DFT results

* TaWMo3 (I4mm): LAK DOS within ~0.2 eV of E_F 0.324 states/eV per atom